Calculated properties

LDA predicts that the (11-20) facet of MgSnSTe in R3m, rhombohedral (slab thickness = 10.1 Å) has an ionization energy of 4.69 eV.